Calculated properties

According to RPBE + harmonic transition-state theory on rescaled r2SCAN geometries and vibrations, C migration by the interstitial mechanism in RuO2 (P42/mnm) (in the slowest direction, within the (001) plane) (remark: not checked against measurements; run without spin, though r2SCAN would give the crystal moments; one hop wasn't confirmed by a DFT saddle, so a barrier may be higher; most of the impurity would be trapped at vacancies, so a measured diffusivity would be lower) has a log₁₀[D(100 °C)/(m² s⁻¹)] of -20.8, a log₁₀[D(400 °C)/(m² s⁻¹)] of -14.5, a log₁₀[D(800 °C)/(m² s⁻¹)] of -11.6, an apparent activation energy of the diffusion coefficient at 400 °C of 1.04 eV and a common logarithm of the diffusion frequency factor D₀ in m²/s at 400 °C of -6.7. At the r2SCAN on r2SCAN+rVV10 geometries level, a surface Ge atom (bonded to H and 3 Ge; 0.7 Å below the adsorbate-free surface's top heavy atom) beside intact adsorbed SiHMe3 on clean Ge(100)-p(2×2) with buckled dimers (at a coverage of 0.78/nm²) shows a ground-state Bader charge of Ge of 0.13 e and a Bader charge on Ge in the core-hole state, including the charge of the hole of -0.09 e. According to HSE06, an oxygen divacancy in theta-Al2O3 (charge -1, spin 1/2, on the O site with 3 Al at a mean 1.83 Å and the O site with 3 Al at a mean 1.79 Å, about C1 symmetry, nucleus: Al with 3 O at 1.81 to 1.91 Å, 2.93 Å from the atom with the most spin) (remark: the isotropic part lacks core polarization) has an isotropic ²⁷Al HFCC of 25.3 MHz and a ²⁷Al anisotropic hyperfine constant b (A∥ = a + 2b) of 16.0 MHz. At the PBE0-D3(BJ)//ωB97X-D3(BJ) level, the reactant complex of the gas-phase oxidative addition Ir(Me-amd)(CO)2 + SiH2Cl2 → IrH(Me-amd)(SiHCl2)(CO)2 (singlet; Me-amd: N,N'-dimethylacetamidinate) (remark: not checked against measurements) shows a H_rel (298 K, separated reactants as zero) of -24.5 kJ mol⁻¹. According to rev-vdW-DF2, the band of the skeletal bend at CH bonded to two C (mixed with the C-C stretch of CH bonded to two C; C-N stretch of NH bonded to C and Hf; the highest in wavenumber of 3 such; one mode per cell) at the reacting site after the step OH* + aniline → NHPh* + H2O on hydroxylated monoclinic HfO2(-111), with 2.3 terminal OH and 2.3 bridging OH per nm² (1.3 nm² cell) (remark: not checked against measurements; the product may have lower forms) has a per-cell infrared absorption intensity for light polarized normal to the surface of 1.9 km/mol. At the HSE06 ΔSCF level, an O atom (bonded to 1 O at 1.45 Å and 2 Zn at 2.15 to 2.17 Å; bonded to the added O; 5.4 Å into the amorphous InGaZnO4 from the interface) at interstitial O (charge 0; 5.3 Å into the amorphous InGaZnO4 from the interface) in a stack of bilayer of a-Al2O3 on top of a-InGaZnO4 (remark: atoms' shifts narrowly missed their lab check; one small model of the interface; includes a wider rearrangement of the stack) shows an O 1s BE shift vs. the same atom without the defect of 1.58 eV. At the r²SCAN level, Ge1 Te1 (R3m) (polar rhombohedral structure, in biaxial tension in (11-20), equal strains in the plane, free along its normal) (remark: past the first instability in r2SCAN) shows a ΔV/V_0 at 8% biaxial strain of 12.7 %, a ΔV/V_0 at 10% biaxial strain of 15.9 %, a ΔV/V_0 at 12% biaxial strain of 19.1 %, a ΔV/V_0 at 14% biaxial strain of 22.4 % and a ΔV/V_0 at 16% biaxial strain of 25.7 %. According to r2SCAN-D4/SMD//B3LYP-D4, the Si-O bond-breaking step in wet etching of low-k SiCOH (modeled by the Si(CH3)(OH)2-OSi(OH)3 cluster) by aqueous H2F3⁻ (associative pathway, 3 additional explicit waters, etchant concentration 1 mol/L) (remark: this method missed its lab check; in ωB97M-V/SMD it lies below a neighboring minimum, so is no barrier from that side) has a G(TS2) − G(separated reactants) for H transfer at 25 °C of 31.4 kJ mol⁻¹.